manganese gallium nitride in Pm-3m, #221; PBEsol; enthalpy of formation: -0.42 eV per atom
Mg2Hg2TeSe3 in Cm, #8; HSE06; enthalpy of formation: -0.80 eV per atom